Computed values

Crystal & Case & Theory & Remark & Initial-state part of the N 1s shift (relative to N bonded to 2 C and Ta in gaseous Ta(NMe2)5, a mean over 5 such atoms, after adding the adsorbate-free surface's work function) [eV] \\
\hline
ruthenium (0001) bearing a complete H adlayer in the fcc positions & N atom (in C10H31N5Ta, which has no bond to the surface; bonded to 2 C and Ta; N-C 1.45 Å, N-Ta 1.99 Å; one of 3 alike) of reacted Ta(NMe2)5 (turned into C10H31N5Ta (with H from the slab, with no bond to the surface)), adsorption density 0.99 nm⁻² & r2SCAN ΔSCF on r2SCAN+rVV10 geometries & not checked against measurements; other products may be lower & 3.27 \\